Simulation summary

Sc₂SiGeO₇ (Imma) by LAK (remark: doubtful: it includes the strain energy of another functional's geometry) => enthalpy of mixing ΔH_mix from the Fd3̄m end members Sc₂Si₂O₇ and Sc₂Ge₂O₇ 1.944 meV per atom